Within LDA (VWN), hexagonal CoNiP (space group P-62m) (remark: doubtful: it includes the strain energy of another functional's geometry) is found to have an enthalpy of mixing ΔH_mix from the P-62m end members Ni₂P and Co₂P of -12.58 meV/atom.